Calculated properties

Task: estimate the DFT-r2SCAN result for (10-11) cleavage of Bi [R-3m] (A7 phase, cleavage across the 2.01 Å interlayer gap).
Answer: bonds cut per unit area of the cleavage plane 15.2 per nm² and longitudinal stiffness coefficient C_nnnn along the plane normal n 58 GPa

Task: estimate the DFT-r2SCAN result for (100) cleavage of Ge [Fd-3m] (cut across the 1.42 Å interlayer gap).
Answer: bonds cut per unit area of the cleavage plane 12.4 per nm² and longitudinal stiffness coefficient C_nnnn along the plane normal n 124 GPa

Q: What does DFT-r2SCAN give for (110) cleavage of Cd1 S1 [F-43m] (both surfaces Cd–S terminated, initial interplanar distance 2.08 Å at the cleavage plane)?
A: The bonds cut per unit area of the cleavage plane is 8.2 per nm² and the longitudinal stiffness coefficient C_nnnn along the plane normal n is 89 GPa.